Simulation summary

Q: What does RPBE//rev-vdW-DF2 give for CH₃CH_ads → CH₃C_ads + H_ads on silicon-terminated tetragonal WSi₂(112) (remark: the surface itself rearranges)?
A: The activation barrier from the adsorbed reactant is 0.82 eV.

Q: What does TASK on r²SCAN geometries give for R3m InGaZnO₄ with 25% of the In atoms replaced by La (3.1×10²¹ cm⁻³) (layered Ga/Zn ordering, periodically repeated neutral impurities, r2SCAN lattice of the pure host crystal, spin-orbit coupling not included) (remark: not checked against measurements)?
A: The band velocity relative to the undoped band's (corrected for the array's band folding, conduction band, at the level that one electron per dopant would reach) is 1.04, the spectral weight kept by the unfolded band (conduction band, at the level that one electron per dopant would reach) is 89 %, the share of the band on La (conduction band, at the level that one electron per dopant would reach) is 0.9 % and the share of the band on the replaced atom before doping (conduction band, at the level that one electron per dopant would reach) is 5.8 %.

Q: What does rev-vdW-DF2 give for Ru(PF₂)₂ adsorbed on the Ru(0001) surface (remark: this method missed its lab check)?
A: The formation energy (against Ru(s), HF(g), PH3(g) and H2(g)) is -4.44 eV.

Task: estimate the PBEsol ΔSCF on r²SCAN+rVV10 geometries result for a Cl atom (in Cl4Nb; bonded to Nb, and to Rh of the surface; one of 3 alike) of reacted NbCl5 (split into Cl4Nb (on Rh) and Cl (on Rh)) on bare Rh(111) slab (adsorbate coverage of 1.01 per nm²) (remark: not checked against measurements; other products may be lower).
Answer: core-level Cl 2p3/2 binding-energy shift (relative to Cl bonded to Nb in gaseous NbCl5, the mean over its unlike such atoms, after adding the adsorbate-free surface's work function) -2.02 eV

Q: What does PBE0-D3(BJ)//ωB97X-D3(BJ) give for the gas-phase dissociative electron attachment e⁻ + SnH2Me → SnH2 + CH3⁻ (remark: not checked against measurements)?
A: The thermochemical threshold energy at 0 K is 1.83 eV.

Q: What does hybrid DFT (HSE06) give for a Cr-on-In substitution (Cr_In) in cubic indium(III) oxide (charge 0, spin 3/2, on the In site with 6 O at a mean 2.18 Å, about S6 symmetry, nucleus: In with 6 O at 2.13 to 2.23 Å, 3.31 Å from the atom with the most spin, mean of 6 alike) (remark: the isotropic part lacks core polarization)?
A: The principal ¹¹⁵In hyperfine value (smallest in size) is 36.3 MHz, the principal ¹¹⁵In hyperfine value (middle in size) is 36.4 MHz and the principal ¹¹⁵In hyperfine value (largest in size) is 39.5 MHz.

Q: What does rev-vdW-DF2//r²SCAN+rVV10 give for the reaction C4H4N* + H2 → pyrrole + H* at a full inhibitor layer of pyrrole (bound by pyrrole → C4H4N* + ½ H2; 4.0 per nm²) on Cu(111) (clean surface) (1.48 nm² periodic slab model) (remark: r2SCAN+rVV10 missed its lab check on layers' densities and losses)?
A: The activation barrier (from the adsorbed state) is 0.88 eV, the transition-state energy (relative to the separated reactants) is 0.81 eV, the reaction energy (from the separated reactants to the adsorbed products) is -0.64 eV, the reaction energy (from the separated reactants to the separated products) is 0.19 eV, the reaction energy (from the separated reactants to the separated products, with the surface annealed) is 0.02 eV and the desorption energy of the gaseous product is 0.82 eV.

Q: What does r²SCAN+rVV10 give for wurtzite GaN with Mg on 4.17% of the cation sites and Si on 4.17% of the cation sites (stress-free, one quasi-random Ga44Mg2Si2N48 cell) (remark: not checked against measurements)?
A: The electromechanical coupling kt² is 1.8 %.

Task: estimate the HSE06 on r²SCAN+rVV10 geometries result for a T-phase (P42/nmc) Hf₀.₅Zr₀.₅O₂ (110) film with 7 layers of metal ions and vacuum on both sides (indices based on a 3.6 × 3.6 × 5.2 Å unit cell, layered Hf/Zr ordering, bare surfaces) (remark: not checked against measurements).
Answer: energy of the crystal that it was cut from relative to the bulk monoclinic (P21/c) phase 124.8 meV per cation

Task: estimate the PBEsol at r²SCAN's lattice result for a H interstitial (Hᵢ) in wurtzite beryllium oxide (P6₃mc) (charge -1, C3v symmetry, local vibrational mode: the 2nd highest of 2).
Answer: harmonic wavenumber 1625 cm-1

Task: estimate the PBEsol with spin–orbit coupling + Landauer transport result for the Σ3 (441)/(225)[1-10] asymmetric tilt grain boundary in fcc Au (remark: the same calculation in r2SCAN missed its lab check).
Answer: specific resistance 0.133 fΩ m², mean electron reflection probability (incident from the (441) grain) 11.3 %, mean electron reflection probability (incident from the (225) grain) 9.63 % and Landauer conductance per area 0.7888 ×10¹⁵ S/m²

Q: What does r²SCAN+rVV10 give for a Cl atom (bonded to Zr; one of 2 alike) of intact adsorbed ZrCl4 on Ir(111) with one fcc-bound O atom per four top-layer Ir atoms (2×2 periodicity) (adsorbate coverage of 0.98 per nm²)?
A: The bond length Cl-Zr is 2.36 Å and the height above the adsorbate-free surface's top heavy atom is 2.3 Å.